Computed values

zinc-blende SiGe [F-43m], P on Ge's site next to a vacancy of Si, an ordered alloy, charge 0, spin 1/2, about Cs symmetry, nucleus: Ge with 4 Si at 2.40 to 2.41 Å, 3.99 Å from the atom with the most spin, mean of 2 alike / DD-PBE0 on HSE06 geometries / spin density integrated over the atom's Voronoi cell: 0.036 electrons
ordered Hf0.5Zr0.5O2 [#7], Fe-on-Hf substitution (FeHf), polar orthorhombic phase, Hf and Zr in alternate (001) planes, charge +2, spin 2, about C1 symmetry, nucleus: Zr with 7 O at 2.01 to 2.35 Å, 3.28 Å from the atom with the most spin / PBEsol on HSE06 geometries (remark: a lower, rearranged state exists; the ground state is unsure) / spin density integrated over the atom's Voronoi cell: 0.008 electrons
monoclinic HfO2 [P21/c], In on Hf's site, charge +1, spin 1, about C1 symmetry, nucleus: In with 7 O at 2.08 to 2.50 Å, part of the defect, 2.21 Å from the atom with the most spin / DD-PBE0 on HSE06 geometries (remark: a lower, rearranged state exists) / spin density integrated over the atom's Voronoi cell: -0.002 electrons
silicon, Ni at a substitutional site (NiSi), charge -2, spin 1, about C3v symmetry, nucleus: Si with 4 Si at 2.36 to 2.37 Å, 3.8 Å from the atom with the most spin, mean of 6 alike / DD-PBE0 on HSE06 geometries / spin density integrated over the atom's Voronoi cell: 0.039 electrons
4H-silicon carbide, B–B complex (BSi–BSi), 4H polytype, charge -1, spin 1/2, on the hexagonal site of Si and the hexagonal site of Si, about C1 symmetry, nucleus: C with 1 B at 1.66 Å and 3 Si at 1.89 to 1.92 Å, 3.17 Å from the atom with the most spin / r2SCAN on HSE06 geometries / spin density integrated over the atom's Voronoi cell: 0.028 electrons
beta-silicon nitride, Ge-on-N substitution (GeN), charge 0, spin 1/2, on the N site with 3 Si at a mean 1.73 Å, about C3h symmetry, nucleus: Si with 4 N at 1.74 to 1.76 Å, 3.37 Å from the atom with the most spin, mean of 6 alike / DD-PBE0 on HSE06 geometries (remark: this charge is never the stable one) / spin density integrated over the atom's Voronoi cell: 0.002 electrons
c-indium(III) oxide, vacancy–Sn complex (VIn–SnIn), charge -1, spin 1/2, on the In site with 6 O at a mean 2.18 Å and the In site with 6 O at a mean 2.19 Å, about C1 symmetry, nucleus: Sn with 6 O at 1.99 to 2.15 Å, part of the defect, 5.36 Å from the atom with the most spin / r2SCAN on HSE06 geometries (remark: this charge is never the stable one) / spin density integrated over the atom's Voronoi cell: 0.000 electrons
alpha-quartz silica [#154], N–Mg complex (NO–MgSi), charge +2, spin 1/2, about C1 symmetry, nucleus: Si with 4 O at 1.59 to 1.70 Å, 2.71 Å from the atom with the most spin / DD-PBE0 on HSE06 geometries / spin density integrated over the atom's Voronoi cell: 0.004 electrons
C [Fd-3m], F on C's site, charge +2, spin 1/2, about C3v symmetry, nucleus: C with 4 C at 1.53 to 1.57 Å, 2.31 Å from the atom with the most spin, mean of 6 alike / r2SCAN on HSE06 geometries / spin density integrated over the atom's Voronoi cell: 0.010 electrons
anatase TiO2 [I41/amd], Cu on Ti's site, charge -2, spin 1/2, about C2v symmetry, nucleus: Cu with 6 O at 1.95 to 2.32 Å, part of the defect and with the most spin / r2SCAN on HSE06 geometries / spin density integrated over the atom's Voronoi cell: 0.697 electrons
hafnon (hafnium silicate), Si vacancy defect (VSi), charge +1, spin 3/2, about Cs symmetry, nucleus: O with 1 Si at 1.63 Å and 2 Hf at 2.15 to 2.31 Å, 2.19 Å from the atom with the most spin / r2SCAN on HSE06 geometries (remark: this charge is never the stable one; a lower, rearranged state exists; the state is in doubt; the ground state is unsure) / spin density integrated over the atom's Voronoi cell: 0.109 electrons
hexagonal La2O3 [P-3m1], vacancy of La, charge -2, spin 1/2, about Cs symmetry, nucleus: La with 7 O at 2.30 to 2.96 Å, 2.86 Å from the atom with the most spin, mean of 2 alike / PBEsol on HSE06 geometries (remark: this charge is never the stable one; the state is in doubt) / spin density integrated over the atom's Voronoi cell: -0.005 electrons
gallium nitride, vacancy–vacancy complex (VN–VGa), charge +3, spin 3/2, about Cs symmetry, nucleus: Ga with 4 N at 1.93 to 1.94 Å, 1.94 Å from the atom with the most spin, mean of 2 alike, the lower in isotropic coupling's size of 2 such / r2SCAN on HSE06 geometries (remark: a state with opposed spins is lower; the ground state is unsure) / spin density integrated over the atom's Voronoi cell: -0.003 electrons
bixbyite yttria, O vacancy defect (VO), charge -1, spin 1/2, about C1 symmetry, nucleus: Y with 5 O at 2.28 to 2.30 Å, 4.0 Å from the atom with the most spin / PBEsol on HSE06 geometries / spin density integrated over the atom's Voronoi cell: 0.117 electrons